* F₂NiO₆Te₂ [P-3]: N12 max. atomic spin moment m_s 1.444 Bohr magnetons